delta-lanthanum metaborate by r2SCAN → elastic constant C46 -1.2 GPa
K2HgSnTe2Se2 (space group Fmm2) by r2SCAN+rVV10 → electron density-of-states effective mass 0.37 m_0, CB effective density of states at 300 K 5.6e+18 cm^-3, E_CB2 − E_CB1 1.87 eV, mh* 0.72 m_0, hole density-of-states effective mass 2.9 m_0, valence band effective density of states Nv at 300 K 1.2e+20 cm^-3
KNH2 (potassamide) (space group P2_1/m) by r2SCAN+rVV10 shifted to the HSE06 gap → photon energy at which the direct absorption coefficient reaches 1 μm⁻¹ 3.71 eV, calculated onset–gap separation (E_onset − E_gap) 0.03 eV, photon energy at which the direct absorption coefficient reaches 10 μm⁻¹ 5.94 eV, 589 nm absorption coefficient due to k-conserving transitions 0.00 per μm, limiting efficiency of a 0.5-micrometre-thick solar cell based on the direct absorption spectrum 0.5 %
K3CaIrO6 (space group R-3c) by HSE06 → largest unsigned sphere-projected magnetic moment among iridium sites 0.80 μB, largest unsigned sphere-projected magnetic moment among oxygen sites 0.12 μB
Ho2Be2GeO7 melilite by r2SCAN → formation energy per atom -3.15 eV per atom
Ti2MnFe3 (space group R-3m) by r2SCAN → reflectance at 450 nm 52 %, reflectance at 550 nm 62 %, reflectance at 633 nm 64 %, reflectance at 650 nm 64 %
C6H9ClN2 (space group P-1) by HSE06 → calculated min. direct gap 5.05 eV, calculated band gap with SOC 4.84 eV
ScZrTaO6 (space group P4_2nm) by r2SCAN → bulk modulus B 214 GPa
YMgInSn (space group Pmmm) by r2SCAN → 4d orbital population per Y atom (occupied states) 2.5, barycentre of the filled part of the Y 4d band referenced to the Fermi energy -2.23 eV, 5s orbital population per In atom (occupied states) 1.3, barycentre of the filled part of the In 5s band referenced to the Fermi energy -5.67 eV, 5p orbital population per In atom (occupied states) 2.4, barycentre of the filled part of the In 5p band referenced to the Fermi energy -2.81 eV
Ac2H5 (space group I4_1/amd) by r2SCAN → real part of the dielectric constant at a wavelength of 633 nm 4.1, imaginary part of the relative permittivity at 633 nm 6.2
Ca3Ni2Ge4 (space group C2/m) by r2SCAN → absorption cross section per unit volume of a small sphere in water from 400 to 700 nm 18 μm²/μm³, absorption cross section per unit volume of a small sphere in water from 700 to 1350 nm 7.0 μm²/μm³
CsLiPbCl4 (space group P2_1/m) by r2SCAN+rVV10 → formation energy per atom -1.90 eV per atom